Computed values

Sc6FeSe2 (P-62m) by PBEsol+DMFT → max. long-lived d moment (PM state) 0.327 Bohr magnetons, max. d-shell μ$_{inst}$ 1.809 Bohr magnetons, quasiparticle mass enhancement 1.075
dirubidium chromium tetrachloride (I4/mmm, No. 139), (100) slab, t$_{film}$ = 12.4 Å by HSE06 → largest atomic spin magnetic moment 3.646 Bohr magnetons
copper indium disulfide, film with its surfaces parallel to the (010) planes, film thickness ~8 Å, plane indexed on the ordered lattice, Te replacing the outermost S atoms by HSE06 → ionization energy 5.84 eV
Hf$_{3}$Zr$_{3}$GaBi$_{2}$ (P$\bar{6}$2m, No. 189), (10$\bar{1}$0) slab, t$_{film}$ = 6.6 Å by r2SCAN → mean nearest-neighbour (NN) spacing 2.805 Å, film thickness measured between the outermost atomic centers 4.734 Å, minimum distance between any two atoms 2.665 Å
YHfIr$_{2}$ (Immm, No. 71) by MACE-MPA-0 (machine-learned potential) (remark: doubtful) → Hill shear modulus 31.32 GPa, Hill Young's modulus E$_{H}$ 88.40 GPa, C$_{11}$ 193.0 GPa, C$_{12}$ 152.9 GPa, C$_{44}$ 42.24 GPa, Poisson's ratio (Hill) 0.411
LaBiO$_{2}$IBr (Imm2, No. 44) by GW (G0W0@r2SCAN) → reflectivity at 589 nm 15.54 %, refractive index n (λ = 589 nm) 2.301, k at 589 nm 0.000, refractive index n (λ = 193 nm) 2.843, k at 193 nm 1.540
La$_{2}$PAs (P4/mmm, No. 123), (110) slab, t$_{film}$ = 9.1 Å by PBEsol → D(E) averaged from about 0.2 eV below to about 0.2 eV above E$_{F}$ 0.051 states/eV per atom
NaH$_{2}$I (P2$_{1}$/m, No. 11) by r2SCAN+D3(BJ) (remark: doubtful) → hole conductivity effective mass (directional harmonic mean) 1.287 m₀
CrSi2-type niobium digermanide by r2SCAN+SOC → D(E) averaged from about 0.4 eV below to about 0.4 eV above E$_{F}$ 0.332 states/eV per atom
RbKBrI (P4/mmm, No. 123), neutral vacant Rb site, 32-atom host supercell, chemical potentials taken from the elemental phases by MACE-MPA-0+D3(BJ) (machine-learned potential) → formation energy E$_{f}$ 3.51 eV
V$_{2}$Mo$_{3}$Cr$_{4}$ (P$\bar{3}$m1, No. 164), (10$\bar{1}$0) slab, t$_{film}$ = 3.6 Å by LDA → WF 4.35 eV
RbVP$_{2}$S$_{7}$ (C2, No. 5), neutral native P interstitial, simulation box of 33 atoms by TM → calculated largest eigenvalue gap in the neighborhood of the Fermi level 0.499 eV, calculated E$_{gap}$ (HOMO-LUMO) 0.499 eV
BaBi$_{2}$O$_{4}$ (C2/m, No. 12), two-dimensional crystal, 2-layer-thick film by TASK → ionization energy 4.63 eV
Ba$_{5}$O$_{4}$ (I4/m, No. 87) by MACE-MPA-0 (machine-learned potential) → enthalpy of formation -2.26 eV/atom
TaBSe (R$\bar{3}$m, No. 166), neutral native Ta interstitial, simulation box of 24 atoms by r2SCAN+rVV10+SOC → D(E) averaged from about 0.4 eV below to about 0.4 eV above E$_{F}$ 0.386 states/eV per atom
RbKCa$_{2}$Sb$_{2}$ (P4mm, No. 99), neutral vacant Rb site, simulation box of 24 atoms by SOGGA11 (remark: doubtful) → net μ$_{spin}$ per cell 0.005 Bohr magnetons, largest atomic spin magnetic moment 0.000 Bohr magnetons
Zn$_{5}$SSe$_{2}$Te$_{2}$ (Cm, No. 8), (010) slab, t$_{film}$ = 4.1 Å by r2SCAN → E$_{vac}$ − E$_{CBM}$ 2.92 eV
BeHgS$_{2}$ (I$\bar{4}$2d, No. 122), (110) slab, t$_{film}$ = 7.7 Å by TASK → E$_{vac}$ − E$_{CBM}$ 3.38 eV
Ba$_{3}$LaTa$_{2}$O$_{9}$ (P$\bar{3}$m1, No. 164), Ta-site Ti, sublattice concentration 1/6 by r2SCAN → D(E) averaged from about 0.4 eV below to about 0.4 eV above E$_{F}$ 0.214 states/eV per atom
Hf$_{2}$GeSiO$_{8}$ (Cmm2, No. 35), Si-site In, sublattice concentration 1/4 by r2SCAN → lattice parameter a 6.510 Å, b 6.538 Å, unit-cell parameter c 6.111 Å, mean distance between the dopant and its 6 nearest neighbours 2.117 Å, relative change in volume per atom 3.510 %
Sn3GeSi6 (Cm), Ga substituting for Sn (site 1 of 3), 1 in 9 by r2SCAN+rVV10 → calculated E$_{gap}$ (HOMO-LUMO) 0.000 eV
CdSb$_{2}$ (P$\bar{3}$m1, No. 164), (0001) slab, t$_{film}$ = 5.5 Å by PET-MAD-S 1.6 (machine-learned potential) → γ$_{surf}$ 0.94 J/m²
Ta$_{5}$NbW (Cm, No. 8) by PET-OMAD-S (machine-learned potential) → transverse sound velocity v$_{t}$ of the polycrystalline aggregate 1.488 km s⁻¹, Debye temperature Θ$_{D}$ from the average sound velocity 193.9 K
GaAl2B2P5 (Imm2) by TM → calculated band gap 0.84 eV